DFT results

1. SiI2OCH(CH3)2(ads) → SiIOCH(CH3)2(ads) + I(ads) on C54-TiSi2(131) (Si/Ti termination, a < b < c): optB88-vdW//rev-vdW-DF2 (remark: not checked against measurements) energy of reaction with all species adsorbed separately -1.07 eV
2. trinickel silicide in Pm-3m, cubic, interstitial argon atom (Ar_{i}), Ar on the Si site with that Si pushed off-site, p(Ar) = 1 bar, provided no compound forms: PBEsol on rescaled r2SCAN geometries (remark: not checked against measurements; the lowest interstitial has a host atom off its site, which may take a high barrier to reach; in the undisturbed crystal it would dissolve less, bind to vacancies more strongly and perhaps move faster; the small cell strains the interstitial, raising its energy) log10 of the argon solubility (atoms per host atom) at 100 °C -162.3, log10 of the argon solubility (atoms per host atom) at 400 °C -92.4, log10 of the argon solubility (atoms per host atom) at 800 °C -59.9
3. amorphous phase of In-Ga-Zn-O with 3:1:2 cation stoichiometry, O atom (bonded to 1 In and 3 Zn; 3.51 Å from the defect) at interstitial H (charge +1; as a hydroxyl; nearest metals Zn at 2.4 Å, In at 2.5 Å, Zn at 2.7 Å, In at 2.8 Å and Ga at 2.8 Å): r2SCAN (remark: not checked against measurements; a learned potential made the glass; without the cell's charged background, about 0.2 eV higher per unit of positive charge; with the core hole its sign may differ) initial-state O 1s binding energy relative to the average for oxygen in the defect-free film -0.37 eV, initial-state chemical shift of the O 1s XPS binding energy from the same atom's defect-free value 0.15 eV
4. bare, unpassivated (-111) surface of the monoclinic polymorph of HfO2, Cl atom (in Cl3Ti; bonded to Ti, and to 2 Hf of the surface) of the adsorbed product of the step TiCl3* → TiCl2* + Cl* (earlier: TiCl4 dissociates at its bond to Cl), adsorbate coverage of 0.76 per nm²: r2SCAN ΔSCF on r2SCAN+rVV10 geometries (remark: not checked against measurements; the product may have lower forms) EB(Cl 2p3/2) − EB(Cl 2p3/2, Cl bonded to Ti in TiCl4 gas) -2.24 eV, initial-state term of ΔEB(Cl 2p3/2) relative to Cl attached to Ti in TiCl4 gas -1.05 eV, final-state contribution to the Cl 2p3/2 core-level shift relative to Cl bonded to Ti in gas-phase TiCl4 -1.19 eV
5. Ga-Zn-O in the amorphous phase (Ga:Zn at. ratio 1:2), O atom (neighbours Zn at 1.95 Å (which has 4 O), Zn at 2.00 Å (4 O), Ga at 2.04 Å (4 O), Zn at 2.05 Å (4 O); 2.57 Å from the defect) at interstitial H (charge -1; as H on metal; nearest metals Ga at 1.7 Å, Zn at 1.7 Å, Ga at 2.6 Å, Zn at 2.9 Å and Zn at 3.3 Å): r2SCAN (remark: not checked against measurements; a learned potential made the glass; usually not the lowest form at this charge; without the cell's charged background, about 0.2 eV higher per unit of positive charge; with the core hole its sign may differ) initial-state O 1s binding energy relative to the average for oxygen in the defect-free film 0.14 eV, initial-state chemical shift of the O 1s XPS binding energy from the same atom's defect-free value 0.44 eV
6. a free-standing (-111) film of 6 cation layers cut from monoclinic (P21/c) ZrO2, bare, doped with 1 N for O and 1 F for O per 44 Å² cell, dopants in the second cation layer: r2SCAN+rVV10 (remark: not checked against measurements) minimum separation d_min between fluorine and nitrogen atoms 2.54 Å, mean change of the bond vectors well away from the dopants 0.01 Å
7. reaction AlCl* → Al* + Cl* on Al/Rh-terminated RhAl(110) precovered with 4.9 AlCl per nm², 1.01 nm² of surface per periodic cell: harmonic transition-state theory on rev-vdW-DF2 (remark: this method missed its lab check on clean surfaces' barriers; the barrier may be too high, as the path starts above the reactants' lowest state) base-10 logarithm of the forward reaction rate constant in s⁻¹ at 200 °C -6.9, base-10 logarithm of the forward reaction rate constant in s⁻¹ at 300 °C -3.6, base-10 logarithm of the forward reaction rate constant in s⁻¹ at 400 °C -1.2
8. a single Al adatom at an A step (with a square microfacet), with Ti in every second site of its edge, of Al(111): PBEsol (remark: the added element's arrangement is assumed) nearest-neighbour distance to Al at the foot of the step 2.65 Å, AIM atomic charge at the step's foot -0.13 e, magnitude of the Hirshfeld-partitioned spin moment at the step foot 0.00 μB